PET-OMat-S (machine-learned potential) predicts that a (010)-oriented monoclinic PtNiCu2Al6 surface (Cm) (film 6.2 angstroms in thickness) has a surface energy of 1.29 J/m2.
GGA-PBEsol gives the (001) surface of ZrGe (Pnma) (8.1 Å film) a surface energy of 1.57 J/m2.
r²SCAN gives a (010)-oriented monoclinic Ti2VN3 surface (P21/m) (film 5.9 angstroms in thickness) (remark: doubtful: it includes the strain energy of another functional's geometry) a surface energy of 2.79 J/m2.
PET-OMat-S (machine-learned potential) gives the (110) surface of Ru4GeSi3 (P4/mmm) (10.4 Å film) a surface energy of 1.43 J/m2.
PET-OMAD-S (machine-learned potential) predicts that a (100)-oriented orthorhombic BaSrGe3 surface (Cmcm) (film 9.7 angstroms in thickness) has a surface energy of 0.66 J/m2.
r²SCAN gives a (10-10)-oriented hexagonal HfRh3Ge2 surface (P63/mmc) (film 3.7 angstroms in thickness) a surface energy of 1.87 J/m2.
HISS gives the (100) surface of Si7C (I-42m) (7.8 Å film) (remark: doubtful: it includes the strain energy of another functional's geometry) a surface energy of 2.08 J/m2.
GGA-PBEsol gives a (101)-oriented tetragonal Ru4NiAl5 surface (P4/mmm) (film 11.7 angstroms in thickness) a surface energy of 2.87 J/m2.
MACE-MPA-0 (machine-learned potential) predicts that a (110)-oriented monoclinic La3Ag4Sn2Ge2 surface (C2/m) (film 12.9 angstroms in thickness) has a surface energy of 0.88 J/m2.
PET-OMat-S (machine-learned potential) predicts that a (10-10)-oriented rhombohedral Bi2AsTe surface (R-3m) (film 3.9 angstroms in thickness) has a surface energy of 0.35 J/m2.
r²SCAN gives a (110)-oriented tetragonal Y5PdIn4 surface (P4/mmm) (film 5.0 angstroms in thickness) a surface energy of 0.93 J/m2.
HSE gives the (100) surface of CdSnO3 (Pnma) (8.4 Å film) a surface energy of 1.19 J/m2.
LDA predicts that the (11-20) surface of Li2SrSe2 (P-3m1) (8.6 Å film) (remark: doubtful: it includes the strain energy of another functional's geometry) has a surface energy of 0.65 J/m2.
N12 predicts that the (010) surface of Hf3Se (Cmcm) (10.2 Å film) (remark: doubtful: it includes the strain energy of another functional's geometry) has a surface energy of 2.15 J/m2.
AM05 predicts that the (11-20) surface of MoGe2 (P6222) (8.8 Å film) (remark: doubtful: it includes the strain energy of another functional's geometry) has a surface energy of 1.59 J/m2.
GGA-PBEsol predicts that a (001)-oriented orthorhombic Zr2ZnN surface (Cmcm) (film 4.4 angstroms in thickness) has a surface energy of 1.74 J/m2.
LDA gives a (001)-oriented tetragonal ordered Ge0.5Si0.5O2 surface (P-421m) (film 5.6 angstroms in thickness) (remark: doubtful: it includes the strain energy of another functional's geometry) a surface energy of 1.60 J/m2.
r²SCAN gives a (001)-oriented cubic Ca3Cu4Ga4 surface (I-43m) (film 11.1 angstroms in thickness) a surface energy of 1.29 J/m2.
HSE gives a (001)-oriented monoclinic Pt5Ni4 surface (C2/m) (film 7.6 angstroms in thickness) (remark: doubtful: it includes the strain energy of another functional's geometry) a surface energy of 1.85 J/m2.
r2SCAN+SOC gives a (11-20)-oriented rhombohedral Y5N surface (R-3m) (film 6.9 angstroms in thickness) (remark: doubtful: it includes the strain energy of another functional's geometry) a surface energy of 1.20 J/m2.
Stillinger-Weber (force field) predicts that a (100)-oriented orthorhombic HgZn4S4Se surface (Imm2) (film 7.8 angstroms in thickness) has a surface energy of 1.00 J/m2.
GGA-PBEsol predicts that a (010)-oriented monoclinic GeO2 surface (Cc) (film 4.5 angstroms in thickness) has a surface energy of 0.40 J/m2.
PET-OMAD-S (machine-learned potential) gives the (100) surface of Cu2BSe3 (Cmc21) (11.0 Å film) a surface energy of 0.37 J/m2.
HSE gives the (110) surface of Ta2AuAl (P4mm) (10.1 Å film) (remark: doubtful: it includes the strain energy of another functional's geometry) a surface energy of 2.06 J/m2.
r2SCAN+D3(BJ) predicts that a (100)-oriented orthorhombic V5Si surface (Cmmm) (film 4.1 angstroms in thickness) has a surface energy of 3.01 J/m2.
GGA-PBEsol gives a (100)-oriented monoclinic TiPd2Au4 surface (C2/m) (film 9.0 angstroms in thickness) a surface energy of 1.65 J/m2.
MEAM (force field) predicts that a (0001)-oriented hexagonal WNi3 surface (P63/mmc) (film 8.4 angstroms in thickness) has a surface energy of 1.79 J/m2.
HSE gives the (11-20) surface of CoPdNi2 (P-6m2) (5.1 Å film) (remark: doubtful: it includes the strain energy of another functional's geometry) a surface energy of 1.18 J/m2.
r²SCAN predicts that the (110) surface of InGaAs2 (I-42d) (10.4 Å film) has a surface energy of 0.65 J/m2.
PET-MAD-S 1.6 (machine-learned potential) predicts that a (101)-oriented tetragonal HfMo2Ga2 surface (P4/mbm) (film 10.6 angstroms in thickness) has a surface energy of 2.46 J/m2.
LDA gives a (110)-oriented tetragonal Mg4ScRh5 surface (P4/mmm) (film 4.4 angstroms in thickness) (remark: doubtful: it includes the strain energy of another functional's geometry) a surface energy of 1.89 J/m2.
MEAM (force field) predicts that the (100) surface of Pt2Ni5 (C2/m) (11.9 Å film) has a surface energy of 2.48 J/m2.